Calculated properties

With TPSS, we obtain for Mg4ZrN4 [P-43m, #215] (+1.5% equibiaxial strain in (001)) a directionally averaged hole effective mass (harmonic mean) of 1.221 m_e.